When Zn2GeTe4 (I-42m) (+0.75% uniaxial strain along [100]) is calculated with B3PW91, the theoretical band gap is 1.7 eV. We ran r²SCAN on ScSbO4 (Cmmm) (-1% biaxial strain in the (010) plane) and found that its energy relative to the unstrained cell is 4.856 meV/atom and its mean in-plane stress, positive in tension is -6.255 GPa. When MgHgTe2 (P-4m2) is calculated with PET-OMat-S (machine-learned potential), the volume is 36 Å³/atom. When Pb2Sn2S3Te (Pmmm) is calculated with mBEEF, the theoretical band gap is 0.0 eV.